DFT results

Task: estimate the PBEsol result for In2Ga3AlAs6 (P3m1).
Answer: V/N 24.5 Å3/atom

Q: What does PBE give for TmFe6Sb6 (Cmcm)?
A: The V/N is 17.8 Å3/atom.

Task: estimate the SevenNet-0+D3(BJ) (machine-learned potential) result for Pb2In2O5 (Ima2).
Answer: V/N 16.4 Å3/atom

Task: estimate the PBEsol result for AgVSe2 (R-3m) (remark: not the ground state).
Answer: V/N 18.9 Å3/atom

Task: estimate the PBE result for InGa2N2Sb (Imm2).
Answer: V/N 17.8 Å3/atom

Task: estimate the r2SCAN result for Zr4AgCu (C2/m) (+0.75% biaxial strain in the (010) plane).
Answer: V/N 20.5 Å3/atom

Q: What does PBE give for BaSrSnTiO6 (Pmm2)?
A: The V/N is 13.6 Å3/atom.

Task: estimate the PET-OMat-S (machine-learned potential) result for Si8C7Ge (Pm) (+1.5% uniaxial strain along [001]).
Answer: V/N 11.6 Å3/atom

Task: estimate the LDA result for Sb3AsSe3 (R3m) (-2.4% [1-100] uniaxial strain).
Answer: V/N 27.5 Å3/atom

Task: estimate the PBEsol result for W2CSi (R-3m).
Answer: V/N 12.6 Å3/atom

Task: estimate the MEAM (force field) result for PdNi3 (Cmmm) (-1.2% (100) biaxial strain).
Answer: V/N 12.0 Å3/atom

Q: What does PET-OMAD-S+D3(BJ) (machine-learned potential) give for WSSe (P-6m2)?
A: The V/N is 17.6 Å3/atom.